[transition-state theory on rev-vdW-DF2//r²SCAN+rVV10] amorphous Al2O3 with 7.2 OH/nm², HfI4 adsorbed, at a gas pressure of 10 Pa, in a 1.11 nm² simulation cell (remark: not checked against measurements; includes a surface proton's move; one patch of a glass that a learned potential made; the slab has a lower form): log10 of the equilibrium fractional coverage by the intact molecule, ignoring reactions (250 °C) = 0.0
[transition-state theory on r²SCAN+rVV10] amorphous SiO2 with 4.1 OH/nm², tetrakis(dimethylamido)molybdenum adsorbed, at a gas pressure of 10 Pa, in a 1.45 nm² simulation cell (remark: not checked against measurements; one patch of a glass that a learned potential made; the slab has a lower form): log10 of the equilibrium fractional coverage by the intact molecule, ignoring reactions (250 °C) = -2.9
[transition-state theory on r²SCAN+rVV10] bare TiN(100), MoO2Cl2 adsorbed on a full inhibitor layer of benzenethiol (bound by PhSH → C6H5S* + ½ H2; 2.8 per nm²), 1.78 nm² cell, gas at 10 Pa (remark: not checked against measurements; with estimated vibrations): log10 of the equilibrium fractional coverage by the intact molecule, ignoring reactions (400 °C) = -3.8
[transition-state theory on r²SCAN+rVV10] clean (110) facet of W, MoO2Cl2 adsorbed on a full inhibitor layer of butanethiol (bound by BuSH → C4H9* + S* + ½ H2; 2.7 per nm²), less one molecule per cell,, at a gas pressure of 10 Pa, in a 1.48 nm² simulation cell (remark: not checked against measurements; with estimated vibrations): log10 of the equilibrium fractional coverage by the intact molecule, ignoring reactions (400 °C) = 0.0
[transition-state theory on r²SCAN+rVV10] clean (0001) facet of Ru, tetrakis(dimethylamido)titanium adsorbed on a full inhibitor layer of bis(dimethylamino)dimethylsilane (bound by SiMe2(NMe2)2 → SiC6H17N2* + ½ H2; 1.9 per nm²), less one molecule per cell,, at a gas pressure of 10 Pa, in a 1.57 nm² simulation cell (remark: not checked against measurements; it binds more strongly between the inhibitors; rates may be too high at low temperature; with estimated vibrations): log10 of the equilibrium fractional coverage by the intact molecule, ignoring reactions (250 °C) = -4.2
[transition-state theory on r²SCAN+rVV10] amorphous HfO2 with 6.7 OH per nm², methanesulfonic acid adsorbed, 1.19 nm² cell, gas at 10 Pa (remark: not checked against measurements; one patch of a glass that a learned potential made): log10 of the equilibrium fractional coverage by the intact molecule, ignoring reactions (250 °C) = -2.4
[transition-state theory on ωB97M-V//r²SCAN+rVV10] beta-Si3N4 (0001) with 6.0 OH and 6.0 NH groups per nm², tricarbonyl(cycloheptatriene)molybdenum adsorbed, at a gas pressure of 10 Pa, in a 1.50 nm² simulation cell (remark: not checked against measurements; the slab has a lower form): log10 of the equilibrium fractional coverage by the intact molecule, ignoring reactions (250 °C) = -6.7